Q: What does SG4 give for Ba3SiO5 (space group I4/mcm)?
A: The average ε∞ is 3.856, the static refractive index n(0) averaged over directions is 1.964 and the double refraction (ne − no) is -0.012.